ωB97M(2) with measured sublimation enthalpies and rev-vdW-DF2's formation energy of the solid gives the reaction Co(tmeda)Cl2(g) + 5/3 Al(CH3)3(g) → CoAl(s) + 2/3 AlCl3(g) + 9/2 C2H4(g) + 2 HCN(g) + 11/2 H2(g) (tmeda: tetramethylethylenediamine) (remark: the same calculation in ωB97M-V missed its lab check) a Δ_rH(298 K) of 5.09 eV.